DFT results

DFT (PBEsol) gives Pt₇PdGeSi₇ [Pm, no. 6] (uniaxially strained by +0.75% along [001]) a density of states within about 0.4 eV of the Fermi level of 0.271 states/eV per atom, an energy relative to the unstrained cell of 0.441 meV/atom and a uniaxial stress, positive in tension of 1.294 GPa. DFT (PBE) gives K₂ZrMoSe₆ [P4/mmm, no. 123] (at 6 GPa) a volume of 25.3 Å³/atom. revTPSS gives Cs₂AgYF₆ [Fm-3m, no. 225] a volume of 19.9 Å³/atom. optB88-vdW predicts that Sb₄NBr [P3m1, no. 156] has a formation energy of 0.20 eV/atom. In the lab, unstrained SrSe (phase not stated) shows a band gap of 3.81 eV (2 K, indirect, X-Γ). LAK gives SrSe [Fm-3m] (on the lattice of SrTe) a theoretical band gap of 2.91 eV. DFT (PBE) predicts that Nb4TiCN4 [R3m] (on the lattice of Nb4CrCN4) has a density of states within about 0.2 eV of the Fermi level of 0.468 states/eV per atom. rVV10 predicts that WMo₃S₁₂ [Pm, no. 6] has a volume of 24.9 Å³/atom. DFT (PBE) predicts that Sc₂Cl₃Br₃ [Pm, no. 6] has a theoretical smallest direct gap of 2.439 eV. PET-OMAD-S (machine-learned potential) gives Zr3Ti4N7 [C2/m] a volume of 10.4 Å³/atom. DFT (PBEsol) predicts that Mn₃NiZn₄ [Cmmm, no. 65] has a volume of 12.5 Å³/atom. HSE06@PBE gives Sr2SeSO2 [Cc] (+3% biaxial strain in the (001) plane, other dimensions held) a theoretical band gap of 2.45 eV. DFT (PBEsol) predicts that TaZrN₂ [P-6m2, no. 187] has a formation energy of -1.60 eV/atom. PBE+D3(BJ) predicts that hcp Ag (+3% biaxial strain parallel to (0001)) (remark: without LO-TO splitting) has a highest zone-center phonon frequency of 183 cm-1. DFT-LDA gives Ti2SiGe [Pmmm] a formation energy of -0.58 eV/atom. SevenNet-l3i5 (machine-learned potential) predicts that Ag2TaSbO6 [R-3] has an elastic constant C44 of 80.18 GPa, a Poisson's ratio (Hill average) of 0.316, a longitudinal speed of sound in a polycrystal of 5.787 km/s, a transverse speed of sound in a polycrystal of 3.004 km/s and an elastic Debye temperature of 433.4 K. PBE+D3(BJ) predicts that CsKO [F-43m] has a lowest optical phonon at the zone centre (negative if imaginary) of 129.1 cm⁻¹. DFT (PBE) predicts that Hf3SnS8 [I-42m] has a volume of 20.9 Å³/atom. TPSS gives BaNi₂As₂O₈ [R-3, no. 148] a net magnetic moment of 0.00 μB/atom. r2SCAN meta-GGA predicts that SrMgF₄ [P4/mmm, no. 123] has a formation energy of -3.83 eV/atom. Stillinger-Weber (force field) predicts that Zn₂TeSe [P-4m2, no. 115] (+0.5% biaxial strain parallel to (100)) has a volume of 25.8 Å³/atom. r2SCAN+SOC predicts that HfTa2Nb2C5 [P1] (P1 order) (remark: doubtful: it includes the strain energy of another functional's geometry) has a formation energy of -0.81 eV/atom. DFT-LDA predicts that AlBN₂ [C2/m, no. 12] has a volume of 10.0 Å³/atom. DFT (PBEsol) gives Ba₂Fe₄S₃Se₃ [Amm2, no. 38] (remark: doubtful) a density of states within about 0.4 eV of the Fermi level of 0.681 states/eV per atom. r2SCAN+rVV10 gives KLiBi2O6 [R3] a theoretical smallest direct gap of 0.468 eV.